First-principles data

Within vdW-DF, a neutral Y-on-La antisite defect (Y_La) in trigonal lanthanum yttriate [No. 156] (30-atom cell, from the pure elements) (remark: doubtful: it includes the strain energy of another functional's geometry) is found to have a formation energy of -0.54 eV.
rhombohedral potassium lutetium sulfide [No. 166] was studied in PBE, where its E_f equals -1.84 eV per atom.
a (001)-oriented B20 ruthenium monosilicide surface (4.7 Å film) was studied in LDA (remark: doubtful: it includes the strain energy of another functional's geometry), where its surface energy per unit area equals 2.43 J/m2.
Within PBE, a (001)-oriented fcc palladium surface (7.9 Å film) is found to have an average DOS within approximately ±0.2 eV of the Fermi level of 2.208 states/eV per atom.
rhombohedral ZrTa₄C₅ (zirconium tantalum carbide) [No. 166] was studied in PET-OMAD-S (machine-learned potential), where its Voigt–Reuss–Hill shear modulus equals 163.1 GPa, its modulus of elasticity (Hill average) equals 411.5 GPa, its single-crystal elastic constant C11 equals 494.4 GPa, its single-crystal elastic constant C12 equals 161.6 GPa, its single-crystal elastic constant C13 equals 207.3 GPa and its single-crystal elastic constant C33 equals 442.6 GPa. In experiments on ZrTa4C5 (Fm-3m), the shear modulus is 178 GPa (298 K, about 91% dense) and the Young's modulus is 406.4 GPa (298 K, about 91% dense).
Bi substituting for Ta (6-fold site) in W2Ta2S3Te3Se2 [P3m1] (25% Bi) was studied in rVV10, where its lattice constant a equals 3.461 angstrom, its c lattice constant equals 27.21 angstrom, its mean distance between the dopant and its 6 nearest neighbours equals 3.142 angstrom and its relative change in volume per atom equals 2.938 %.
A neutral V interstitial in MoVS4 [P-6m2] (24-atom cell, from the pure elements) was studied in PET-OMat-S (machine-learned potential) (remark: doubtful: it includes the strain energy of another functional's geometry), where its formation energy equals -0.07 eV.
Within HSE06, a sheet of 1T-HfSe2 [P-3m1] (4 layers) is found to have an electron affinity (EA) of 4.90 eV.
SrInAs [P3m1] was studied in PBEsol (remark: doubtful), where its orientationally averaged electronic relative permittivity εr,∞ equals 14.99.
Within PBE, hexagonal Ga₂CaGeTe [No. 186] is found to have a lattice constant a of 4.244 angstrom, a c lattice constant of 17.43 angstrom, a ρ of 4.639 g/cm3, a ⟨dNN⟩ of 2.711 angstrom and a minimum interatomic distance of 2.536 angstrom.
A neutral H interstitial defect (Hᵢ) in wurtzite zinc(II) oxide (36-atom cell, O-rich) was studied in revPBE (remark: doubtful: it includes the strain energy of another functional's geometry), where its formation energy equals 1.78 eV.
A neutral Se monovacancy (V_Se) (site 4 of 7) in monoclinic ordered Sn₀.₁₂₅Ge₀.₈₇₅S₀.₁₂₅Se₀.₈₇₅ [No. 6] (32-atom cell, from the pure elements) was studied in optB88-vdW (remark: doubtful: it includes the strain energy of another functional's geometry), where its formation energy equals 1.56 eV.
orthorhombic SrCaGe (strontium calcium germanide) [No. 62] was studied in PBEsol, where its E_f equals -0.63 eV per atom.
Within PBEsol, the (100) surface of Pd2InAs [Pmn21] (3.5 Å film) is found to have an E_vac − EF of 4.30 eV.
Within HSEsol, N substituting for O (N_O) (2-fold site) in monoclinic LaCu₂InO₄ (lanthanum copper indium oxide) [No. 12] (under +2% of biaxial strain in the (001) plane (on the ordered crystal's own axes), 12.5% N) is found to have a calculated energy gap between occupied and unoccupied states of 1.466 eV, a net spin magnetization integrated over the cell of 1 μ_B and a largest local spin magnetic moment μ_spin of 0.422 μ_B.
A neutral N monovacancy (V_N) in rhombohedral Ti₄C₃N [No. 166] (32-atom cell) was studied in PBEsol, where its average DOS within approximately ±0.4 eV of the Fermi level equals 0.233 states/eV per atom.
tetragonal FePtGa₂ intermetallic [No. 123] was studied in PBEsol (remark: doubtful), where its average DOS within approximately ±0.2 eV of the Fermi level equals 0.309 states/eV per atom and its modulus of elasticity (Hill average) equals 151.8 GPa.
Within PBE, S substituting for Se (S_Se) in cubic palladium diselenide [No. 205] (1 in 16) is found to have an average DOS within approximately ±0.4 eV of the Fermi level of 0.578 states/eV per atom.
A sheet of Sb4S3Se3 [P2/m] (2 layers) was studied in LDA, where its electron affinity (EA) equals 5.07 eV.
hexagonal ordered Zr₀.₅Ti₀.₅N [No. 187] was studied in PBE, where its average DOS within approximately ±0.4 eV of the Fermi level equals 0.292 states/eV per atom.
A (112̄0) slab of rhombohedral RuIrSi₄ (ruthenium iridium silicide) [No. 166] (3.8 Å film) was studied in PBEsol, where its average DOS within approximately ±0.2 eV of the Fermi level equals 0.418 states/eV per atom.
monoclinic CoNi₄ intermetallic [No. 12] was studied in EAM (force field), where its volume equals 10.9 Å³ per atom.
orthorhombic ordered Al₂Hf₀.₅Zr₀.₅O₅ [No. 38] was studied in mBJ, where its reciprocal of the direction-averaged inverse hole effective mass equals 1.415 mₑ.
Within PET-OMAD-S (machine-learned potential), tetragonal HfTaB₂ (hafnium tantalum boride) [No. 123] is found to have a volume of 12.7 Å³ per atom.
monoclinic Hf₂ZrS₆ (hafnium zirconium sulfide) [No. 12] was studied in PBE+D3(BJ), where its volume equals 21.7 Å³ per atom.
Within SevenNet-l3i5 (machine-learned potential), a (101) slab of tetragonal Na₂Au intermetallic [No. 140] (8.8 Å film) is found to have a surface energy per unit area of 0.15 J/m2.
Within LDA, monoclinic ordered Sn₀.₀₅Ge₀.₀₅Si₀.₉ [No. 8] (remark: doubtful: it includes the strain energy of another functional's geometry) is found to have an E_mix (ref. GeSi₉ and SnSi₉, both Cm) of 0.196 meV atom⁻¹.
Within LDA, CsLi2AuS2 [C2/m] (remark: doubtful: it includes the strain energy of another functional's geometry) is found to have an E_mix (ref. CsLi₃S₂ and CsAu₃S₂, both P3̄m1) of -73.80 meV atom⁻¹.
Within PBE, a sheet of SnTe2 is found to have a calculated band gap of 0.00 eV.
a (112̄0)-oriented rhombohedral AlIn₄N₂Sb₃ surface [No. 160] (6.2 Å film) was studied in PBE (remark: doubtful: the gap is so narrow that the bands may be crossed or inverted), where its calculated direct band gap equals 0.352 eV.
A neutral native N interstitial (Nᵢ) in wurtzite gallium(III) nitride [No. 186] (36-atom cell) was studied in LDA, where its net spin magnetization integrated over the cell equals 1 μ_B and its largest local spin magnetic moment μ_spin equals 0.358 μ_B.
GaSbTe3 [R3m] was studied in PBE+D3(BJ), where its average DOS within approximately ±0.2 eV of the Fermi level equals 0.328 states/eV per atom.